First-principles data

Formula; Space group; System; experiment; Functional; Remark; Result
intermediate in the gas-phase ligand-exchange reaction Al(CH₃)₃ + AlH₃ → AlH(CH₃)₂ + AlH₂(CH₃); -; spin multiplicity 1, containing both the breaking and the forming bonds; -; ωB97X-D3(BJ); -; "aluminum–carbon distance for the bond that the reaction cleaves 2.15 Å; Mayer bond order (MBO) of the Al–C bond cleaved during the reaction 0.56; aluminum–hydrogen distance for the bond that the reaction cleaves 1.71 Å; Mayer bond order (MBO) of the Al–H bond cleaved during the reaction 0.48; Al–H distance (bond formed in the reaction) 1.74 Å; MBO of the Al–H bond that forms in the reaction 0.44"
InGaZnO4; P2/m; Mg on Zn's site next to interstitial F, Ga and Zn ordered in rows, charge -1; -; r2SCAN meta-GGA; such values missed their lab check; "initial-state O 1s core-level binding energy shift relative to the pristine crystal, averaged over 2 atoms at 3.1 Å from the defect center (higher value of 2 inequivalent site types at that distance) -0.43 eV; initial-state O 1s core-level binding-energy shift relative to the perfect crystal, averaged over 2 atoms 4.4 Å from the defect center -0.57 eV; initial-state ΔBE(O 1s) vs. defect-free crystal (single atom at r = 5.5 Å from defect center) -0.57 eV"
dissociation of adsorbed SiF₃N(CH₃)₂ into SiF₂N(CH₃)₂* and F* on Si-terminated C54 TiSi₂(111); -; -; -; optB88-vdW//rev-vdW-DF2; "the same calculation in rev-vdW-DF2 missed its lab check; the saddle is mainly another motion than the bond's breaking"; "reaction barrier measured from the adsorbed reactant 0.79 eV; transition-state energy relative to the gas-phase reactant 0.17 eV"
β-Si3N4(0001) with 6.0 NH2 and 6.0 NH per nm²; -; adsorbed product of the step N-HfCl3* + N2H4 → N-HfCl2(NHNH2)* + HCl (earlier: HfCl4 binds at N-H and loses Cl as HCl), coverage 0.67 per nm²; -; r2SCAN on r2SCAN+rVV10 geometries; the product may have lower forms; adsorbate-induced VL shift vs. the surface before adsorption 0.77 eV
W; Im-3m, No. 229; (320) surface plane, vicinal to (110), no surface reconstruction; W (Im-3m): mean surface energy = 2.9 J/m²; LDA on rescaled PBEsol geometries; not checked against measurements; γ_surf 3.98 J/m²
Al on Si's site in a stack of amorphous SiO₂ between Ru(0001) electrodes with 1.1 more O per nm²; -; distance to the outermost electrode plane 8.4 Å, interface 1, in am-SiO₂, coordination 4 O, sheet density 10.5×10¹³ cm⁻²; -; HSE06 hybrid DFT; "one site in one model; a lone defect's would differ; includes a false magnetism of the electrode; far spins add noise; a hybrid's energy for a metal is a doubtful reference; not checked against measurements"; formation energy at the electrode's Fermi level (against fcc Al and Si) 0.89 eV
nucleophilic cleavage of the Si–Cl bond in Si(SiH₃)₃–Cl (a cluster model for Si following a halogen etch) by the F⁻ anion in aqueous media; -; microsolvated by 4 extra waters, 1 mol/L etchant, associative route; -; PBE0-D3(BJ)/SMD//B3LYP-D4; "this method missed its lab check; rough, as its top isn't a saddle"; "Gibbs free energy of activation ΔG‡ at 25 °C for the greatest climb from the reactants or any previously reached minimum 42.5 kJ mol⁻¹; log10 k (Eyring, per bond, k in s⁻¹, 25 °C, 1 M etchant) 5.3"
2H-MoSe₂; -; substitutional boron impurity at the molybdenum site (BMo); -; G0W0@r2SCAN + r2SCAN+rVV10 relaxation energies; "a charge may not be stable; a lower state may be missing; not converged with the cell's size; not checked against measurements"; E(-1/-2) - E_VBM 1.11 eV